With HSE06 hybrid DFT, we obtain for a neutral Si interstitial in PtAl4Si (space group R-3m) (24-atom cell) (remark: doubtful) a N(E) within ~0.4 eV of E_F of 0.213 states/eV per atom.
Calculations on a Zn substitutional on Fe (Zn_Fe) in SrFe2P4 (space group I4/mmm, #139) (1/8 substitution) with DFT (PBEsol) yield a N(E) within ~0.4 eV of E_F of 0.567 states/eV per atom, an electron spin polarization in an energy window around E_F of -0.93 %, a total magnetic moment per cell of 0.412 μ_B and a maximum local spin moment of 0.115 μ_B.
With SOGGA, we obtain for a Ta substitutional on Zr (Ta_Zr) (next to 6 N) in Hf3Zr2C2N3 (space group R3m, #160) (Ta doping level: 25%) a N(E) within ~0.4 eV of E_F of 0.260 states/eV per atom.
With MGGAC, we obtain for MgRu6As4 (space group P-6m2, #187) a N(E) within ~0.4 eV of E_F of 0.567 states/eV per atom.
With rev-vdW-DF2, we obtain for the neutral Al vacancy (V_Al) (next to 10 Al and 2 Cu) in CuAl7 (space group Fm-3m, #225) (supercell of 64 atoms) a N(E) within ~0.4 eV of E_F of 0.379 states/eV per atom.
With DFT-LDA, we obtain for a Fe substitutional on Si (Fe_Si) in trichromium silicide (space group Pm-3n, #223) (Fe doping level: 12.5%) a N(E) within ~0.4 eV of E_F of 0.765 states/eV per atom, an electron spin polarization in an energy window around E_F of -3.35 %, a total magnetic moment per cell of 1.889 μ_B and a maximum local spin moment of 1.407 μ_B.
Calculations on Mg3TiRh4 (space group P4/mmm) with MS-PBEl yield a N(E) within ~0.4 eV of E_F of 0.394 states/eV per atom.
With r2SCAN-L, we obtain for a neutral Mg antisite on the Ca site (Mg_Ca) in Ca3Mg2Au3 (space group P63/mcm, #193) (supercell of 32 atoms) a N(E) within ~0.4 eV of E_F of 0.526 states/eV per atom.
Calculations on Mg2IrZn2 (space group C2/c, #15) with DFT-LDA yield a N(E) within ~0.4 eV of E_F of 0.336 states/eV per atom.
With HSE06 hybrid DFT, we obtain for Mn2AuN (space group R-3m) a N(E) within ~0.4 eV of E_F of 0.297 states/eV per atom, an electron spin polarization in an energy window around E_F of 31.82 % and a maximum local spin moment of 3.872 μ_B.
With DFT-LDA, we obtain for the neutral Ge vacancy (V_Ge) (site 2 of 5) in ordered Si0.5Ge0.3125Sn0.1875 (space group P1, #1) (supercell of 32 atoms) a N(E) within ~0.4 eV of E_F of 0.191 states/eV per atom.
With r2SCAN+SOC, we obtain for a Li substitutional on Mg (Li_Mg) in MgYAu2 (space group P63/mmc, #194) (1/8 substitution) a N(E) within ~0.4 eV of E_F of 0.497 states/eV per atom.